DFT results

Compound  Space group  System  Method  Result
intermetallic YGa6  P4/nbm, tetragonal  -  PBEsol  N(E) within ~0.4 eV of EF 0.172 states/eV per atom
Mg2B (magnesium boride)  C2/m, monoclinic  C_{B} center, on 1 of 18 sublattice sites  HISS  N(E) within ~0.4 eV of EF 0.246 states/eV per atom
PdTeI2  -  freestanding sheet  PBEsol  N(E) within ~0.4 eV of EF 0.175 states/eV per atom
Ti3VN4 (titanium vanadium nitride)  Cmmm, orthorhombic  v_{V}^{×} center, 32-atom supercell  SCAN  N(E) within ~0.4 eV of EF 0.434 states/eV per atom
Pt2Al3  P-3m1  Fe substituting for Al (6-fold site), 1 in 18  PBEsol  N(E) within ~0.4 eV of EF 0.286 states/eV per atom; degree of spin polarisation around EF -23.94 %; M_tot per cell 3.471 Bohr magnetons; maximum local spin moment 3.042 Bohr magnetons
T′-phase La2CuO4  -  Br_{O} center (4-fold site), 5% Br substitution  optPBE-vdW  N(E) within ~0.4 eV of EF 0.121 states/eV per atom
LaNiSiN  P4/nmm, tetragonal  V_{Ni}^{×} center, 32-atom supercell  HSE06  N(E) within ~0.4 eV of EF 0.307 states/eV per atom
intermetallic Mg2Sc3Pd3  P6_3/mcm, hexagonal  Lu_{Sc} center, on 1 of 12 sublattice sites  r2SCAN+SOC  N(E) within ~0.4 eV of EF 0.708 states/eV per atom
intermetallic Mg5PdZn2  Fmmm, orthorhombic  -  r2SCAN  N(E) within ~0.4 eV of EF 0.299 states/eV per atom
intermetallic Rh3Cu5  Cmmm, orthorhombic  -  LDA  N(E) within ~0.4 eV of EF 1.131 states/eV per atom; maximum local spin moment 0.025 Bohr magnetons
SrMg2AuGa  I4mm  -  TM  N(E) within ~0.4 eV of EF 0.583 states/eV per atom
Zr3B4  Immm  neutral C interstitial, 35-atom cell  r2SCAN  N(E) within ~0.4 eV of EF 0.313 states/eV per atom
Sr2AuZn4Ge3 (strontium gold zinc germanide)  C222, orthorhombic  -  HISS  N(E) within ~0.4 eV of EF 0.230 states/eV per atom
La2TaIr3Si4 (lanthanum tantalum iridium silicide)  P-4m2, tetragonal  Nb_{Ta} center, on 1 of 4 sublattice sites  PBEsol  N(E) within ~0.4 eV of EF 0.589 states/eV per atom
BaCoSi2  Pmmn  Y substituting for Ba, 1 in 8  HSE06  N(E) within ~0.4 eV of EF 0.400 states/eV per atom
WReSe4 (tungsten rhenium selenide)  Pmmn, orthorhombic  -  r2SCAN  N(E) within ~0.4 eV of EF 0.367 states/eV per atom